amorphous InGaZnO4 of low density (5.53 g/cm³), O atom (bonded to 2 Ga; 3.89 Å from the defect) at interstitial H (charge -1; as H on metal; nearest metals Zn at 1.7 Å, In at 1.9 Å, Ga at 3.1 Å, Ga at 3.4 Å and Zn at 3.4 Å) / HSE06 on r²SCAN geometries (remark: such values missed their lab check; a learned potential made the glass; usually not the lowest form at this charge) / quadrupole coupling C_Q of ¹⁷O 5.14 MHz